Computed values

| compound | symmetry | system | theory | remark | result |
|---|---|---|---|---|---|
| Si-N bond-breaking reaction in wet etching of silicon nitride (modeled as a Si(OH)3-NHSi(OH)3 cluster) by aqueous HF2⁻ with NH4⁺ | - | 3 further explicit waters, etchant at 1 mol/L, its parts already together, associative path | ωB97M-V/SMD//B3LYP-D4 | this method missed its lab check | electronic energy of the reactant complex relative to the isolated reactants -65.1 kJ mol⁻¹; electronic energy change from the separated reactants to the first transition state (forming the Si-F bond) -33.9 kJ mol⁻¹; ΔEel (separated reactants → INT1 adduct) -57.8 kJ mol⁻¹; electronic energy of the second saddle point (H transfer) relative to the separated-reactant asymptote -42.4 kJ mol⁻¹; Eel(INT2, adduct) − Eel(separated reactants) -102.8 kJ mol⁻¹; relative electronic energy of TS3 (Si-N scission, separated reactants set to zero) -86.7 kJ mol⁻¹ |
| cubic Y2O3 | Ia-3 | Fe on Y's site, charge +1, spin 2, on the Y site with 6 O at a mean 2.28 Å, about Ci symmetry, nucleus: Y with 6 O at 2.23 to 2.43 Å, 3.47 Å from the atom with the most spin, mean of 2 alike | PBEsol on HSE06 geometries | hardly checked against measurements for such a metal; the isotropic part lacks core polarization | isotropic part of the ⁸⁹Y hyperfine tensor -1.40 MHz; ⁸⁹Y dipolar hyperfine coupling constant T (A∥ = A_iso + 2T) -0.24 MHz |
| 2H-MoTe2 (P63/mmc) with V on 3.12% of the Mo sites (4.1×10²⁰ cm⁻³) | - | bulk layered crystal, periodic array of neutral dopants, at the undoped r2SCAN+rVV10 lattice, no spin-orbit coupling | r²SCAN on r²SCAN+rVV10 geometries | not checked against measurements | free-hole count per dopant 1 |
| first transition state for Al–N bond cleavage in AlCl2(H2O)-NH2 (AlN cluster model) by HBr in water | - | 3 further explicit waters, etchant at 1 mol/L, its parts already together, a path on which the metal first binds the new group; at this point: Al-Br forms | ωB97M-V/SMD//B3LYP-D4 | - | Al-N Wiberg bond order (bond to the leaving group) 0.39; IAO-derived charge of the aluminum center 1.12 e; IAO charge on the leaving N -0.81 e; WBI of the forming Al–Br bond 0.33 |
| fluorinated m-HfO2(-111) slab with 18.3 F atoms per nm² of surface | - | Si atom (bonded to 3 H and Si; 2.2 Å above the adsorbate-free surface's top heavy atom) of intact adsorbed Si2H6, coverage 0.76 per nm² | HSE06 ΔSCF on r²SCAN+rVV10 geometries | its lab check passed, but had no case like this; the surface is metastable, as it has a lower form | Si 2p3/2 core ionization energy (relative to the vacuum level of the surface with no adsorbate, calibrated using one experimental peak) 106.39 eV |
| one W atom inserted into an a-C:H network containing 36% hydrogen | - | mean over cells' lowest sites | r²SCAN | not checked against measurements; the glass is a bond-switching model; an electronic state is unsure; inside a band | (+2/+1) defect level above the top of the valence band -1.13 eV |
| Al(N(CH3)2)2* + NiCl2* → Al(N(CH3)2)2Cl* + NiCl* on the Al-terminated NiAl(100) surface | - | - | RPBE//rev-vdW-DF2 | this method puts whole depositions too far uphill | ΔE_rxn (species adsorbed separately) -0.32 eV |
| In-Ga-Zn oxide (amorphous, 2:1:3 metal atomic ratio) | - | O atom (bonded to 2 In and 1 Zn; 3.38 Å from the defect) at an O vacancy (charge 0; the missing O was bonded to 2 In and 1 Zn; nearest metals In at 1.7 Å, In at 2.2 Å, Zn at 2.4 Å, In at 3.0 Å and In at 3.1 Å) | r²SCAN | such values missed their lab check; a learned potential made the glass | ¹⁷O quadrupole coupling constant (C_Q) 5.46 MHz; EFG tensor asymmetry 0.68 |